{"compound": "K2LaS4Y", "space_group": "No. 10", "method": "r²SCAN+rVV10 shifted to the HSE06 gap", "n(589 nm, E ⊥ ab)": 2.15, "refractive index for 589 nm light polarised parallel to the b-axis": 2.28, "na(589 nm)": 2.29}
{"compound": "Tl2Ca(SeO3)2", "space_group": "C2/m", "method": "r²SCAN+SOC", "magnitude of the valence-band spin splitting [meV]": 0.00, "valence-band spin-splitting coefficient α [eV Å]": 0.00, "energy separation of the spin-split conduction bands [meV]": 0.00, "conduction-band spin-splitting coefficient α [eV Å]": 0.00}
{"compound": "Sm3NiSi2", "space_group": "Pnma", "method": "r2SCAN", "average QTAIM charge of Sm [e]": 1.37, "average QTAIM charge of Ni [e]": -0.92, "average QTAIM charge of Si [e]": -1.60}
{"compound": "AlLaScZn", "space_group": "No. 216", "method": "r2SCAN", "interband imaginary permittivity ε″ at 3 eV": 16, "interband imaginary permittivity ε″ at 5 eV": 4.4}
{"compound": "Ni2RhSn", "space_group": "C2/m", "method": "r2SCAN", "N_3d(EF) of Ni in states/(eV·Ni atom)": 0.97, "N_4d(EF) of Rh in states/(eV·Rh atom)": 0.69, "N_5s(EF) of Sn in states/(eV·Sn atom)": 0.034, "N_5p(EF) of Sn in states/(eV·Sn atom)": 0.20}
{"compound": "C13H16O", "space_group": "Cc", "method": "r²SCAN+rVV10", "calculated lowest direct bandgap [eV]": 4.40}
{"compound": "BaGa2GeS6", "space_group": "No. 1", "method": "r²SCAN shifted to the HSE06 gap", "principal refractive index at 589 nm (34° from b)": 2.39, "refractive index at 589 nm in a direction 29° from the a axis": 2.39, "refractive index at 589 nm at 59° to the c axis": 2.45}
{"compound": "Mg4RuY9", "space_group": "No. 194", "method": "r2SCAN", "principal component of the electric field gradient at the ruthenium site [×10²¹ V/m²]": 10.6, "EFG asymmetry (Ru)": 0.00, "modulus of the ruthenium nuclear quadrupole coupling e²Qq/h [MHz]": 118, "highest nuclear quadrupole resonance frequency of ruthenium [MHz]": 35.4}